First-principles data

When Al2Ti2O7 (C2/c, no. 15) (+2.25% uniaxial deformation along [001]) is calculated with DFT (PBEsol), the strain energy per atom is 1.348 meV/atom and the uniaxial stress (tension positive) is 0.585 GPa.
When W3Mo2 (Fmmm, no. 69) (+1.5% uniaxial deformation along [001]) is calculated with DFT (LDA) (remark: doubtful), the strain energy per atom is 4.051 meV/atom.
We ran DFT (PBEsol) on Ga7AlAs2Sb6 (Pm, no. 6) (+2.4% (001) biaxial strain, out-of-plane dimension fixed) and found that its strain energy per atom is 10.86 meV/atom and its average of the two in-plane principal stresses (tension taken as positive) is 2.651 GPa.
When V3WCN2 (Imm2, no. 44) (biaxially strained by -2.4% in the (010) plane) is calculated with DFT (r2SCAN) (remark: doubtful), the strain energy per atom is 30.25 meV/atom.
We ran DFT (r2SCAN) on Al6N2P3As (P3m1) (+1% biaxial strain in the (0001) plane) and found that its strain energy per atom is 2.040 meV/atom and its average of the two in-plane principal stresses (tension taken as positive) is 1.946 GPa.
When Mg2CdGeS4 (Cm, no. 8) (biaxially strained by +1% in the (001) plane) is calculated with vdW-DF-C09 (remark: doubtful), the strain energy per atom is 1.911 meV/atom and the average of the two in-plane principal stresses (tension taken as positive) is 1.618 GPa.
When γ-Li3PO4 (biaxially strained by +3% in the (010) plane) is calculated with DFT (r2SCAN), the strain energy per atom is 6.530 meV/atom and the average of the two in-plane principal stresses (tension taken as positive) is 3.550 GPa.
We ran GFN1-xTB (tight binding) on Pb3CdSe4 (P4/mmm, no. 123) (biaxially strained by -2% in the (100) plane) and found that its strain energy per atom is 7.099 meV/atom and its average of the two in-plane principal stresses (tension taken as positive) is -2.193 GPa.